DFT results

Within r²SCAN, cleavage through a sheet of P on Si sites in the (111) plane of CoSi2 [Fm-3m] (fluorite-type structure, 2.05 P per nm² or 1 per 4 primitive cells of the plane, neutral cell, cut between atomic planes 1.53 Å apart, with Si outermost on both sides) is found to have a decohesion stress at 2.2 Å opening without atomic relaxation of 1.78 GPa.
Brittle cleavage along a (100) sheet of Ta solutes occupying Mo lattice sites in molybdenum (Mo) [Im-3m, no. 229] (Ta areal density 2.52 nm⁻², i.e. 1 per 4 in-plane primitive cells, uncharged cell, interlayer spacing 1.58 Å at the cut) was studied in r²SCAN (remark: may be of another magnetic state; r2SCAN probably overstates the clean faces' magnetism), where its decohesion stress at 2.2 Å opening without atomic relaxation equals 12.5 GPa.